Calculated properties

AlGaTe3 [Cmc21] | rev-vdW-DF2 | onset energy of strong light absorption (abs. coeff. 10/μm) 1.702 eV | reflectance at 589 nm 42.14 % | n(589 nm) 4.418 | k at 589 nm 1.091 | n(193 nm) 1.077 | k at 193 nm 2.421
B8 BaO, keeping the RaO lattice | MS0 | onset energy of strong light absorption (abs. coeff. 10/μm) 4.139 eV | reflectance at 589 nm 12.84 % | n(589 nm) 2.116 | k at 589 nm 0.000 | n(193 nm) 2.365 | k at 193 nm 1.315 [expt.: unstrained BaO (Fm-3m): refractive index 1.98 (at 589 nm, made by fusion)]
2H delafossite AlCuO2 | HSE06 hybrid DFT | onset energy of strong light absorption (abs. coeff. 10/μm) 4.021 eV | reflectance at 589 nm 12.19 % | n(589 nm) 2.073 | k at 589 nm 0.000 | n(193 nm) 1.556 | k at 193 nm 1.107
Al2Ga2MgO8Zn [Imm2] | GW (G0W0 from r2SCAN) | onset energy of strong light absorption (abs. coeff. 10/μm) 6.844 eV | reflectance at 589 nm 6.994 % | n(589 nm) 1.719 | k at 589 nm 0.000 | n(193 nm) 1.996 | k at 193 nm 0.095
LaLu2TaO7 [Cmcm] | r2SCAN0 | onset energy of strong light absorption (abs. coeff. 10/μm) 6.966 eV | reflectance at 589 nm 10.59 % | n(589 nm) 1.965 | k at 589 nm 0.000 | n(193 nm) 2.406 | k at 193 nm 0.003
Ni2In-type F2Sr [P63/mmc] | B3LYP | onset energy of strong light absorption (abs. coeff. 10/μm) 9.731 eV | reflectance at 589 nm 4.180 % | n(589 nm) 1.514 | k at 589 nm 0.000 | n(193 nm) 1.598 | k at 193 nm 0.000 [expt.: F2Sr (Fm-3m): refractive index 1.433 (at 1050 nm)]
kesterite CdCu2GeSe4 | N12-SX | onset energy of strong light absorption (abs. coeff. 10/μm) 1.792 eV | reflectance at 589 nm 37.11 % | n(589 nm) 3.677 | k at 589 nm 1.229 | n(193 nm) 2.632 | k at 193 nm 1.782
BN5Sc3Y [Imm2] | evGW0@PBEsol | onset energy of strong light absorption (abs. coeff. 10/μm) 2.009 eV | reflectance at 589 nm 31.46 % | n(589 nm) 3.452 | k at 589 nm 0.570 | n(193 nm) 2.242 | k at 193 nm 1.413
Al3BNP3 [Cm], +2% biaxial strain in the (010) plane, other dimensions held | HSE06 hybrid DFT | onset energy of strong light absorption (abs. coeff. 10/μm) 3.076 eV | reflectance at 589 nm 26.67 % | n(589 nm) 3.134 | k at 589 nm 0.081 | n(193 nm) 2.433 | k at 193 nm 2.709
Cd2BiSbO6 [R-3] | B3PW91 | onset energy of strong light absorption (abs. coeff. 10/μm) 4.200 eV | reflectance at 589 nm 13.68 % | n(589 nm) 2.174 | k at 589 nm 0.000 | n(193 nm) 2.179 | k at 193 nm 0.829
α-quartz O2Si, under +3.6% shear between [11-20] and [0001] | HSE06 hybrid DFT | onset energy of strong light absorption (abs. coeff. 10/μm) 9.633 eV | reflectance at 589 nm 3.709 % | n(589 nm) 1.477 | k at 589 nm 0.000 | n(193 nm) 1.562 | k at 193 nm 0.000 [expt.: unstrained O2Si (quartz, P3121): refractive index 1.54 (natural)]
H6MgPbSr [P3m1], under +2.4% shear between [0001] and [1-100] | DFT (PBEsol) | onset energy of strong light absorption (abs. coeff. 10/μm) 2.597 eV | reflectance at 589 nm 31.77 % | n(589 nm) 3.580 | k at 589 nm 0.103 | n(193 nm) 1.466 | k at 193 nm 1.781